Simulation summary

| Compound | Space group | Functional | Remark | Formation energy [eV/atom] |
|---|---|---|---|---|
| HgZn₃Pb₂Te₆ | C2/m | DFT-PBEsol | - | -0.19 |
| BiBaN₃ | Pm3̄m | RPA@r2SCAN | - | 0.84 |
| AgCr₂N | Pmmn | DFT-PBEsol | not the ground state | -0.15 |
| AlZn₅Sc₆ | Cmmm | PET-MAD-S 1.6 (machine-learned potential) | - | -0.46 |
| GaAlNAs | Pmm2 | DFT-PBEsol | - | -0.38 |
| ScKS₂ | P6₃/mmc | DFT (LDA) | - | -1.94 |
| Al₆N₅As | R3 | DFT-PBEsol | - | -1.12 |
| Fe4Ni5Pt | Amm2 | hybrid DFT (HSE06) | doubtful: it includes the strain energy of another functional's geometry | -0.20 |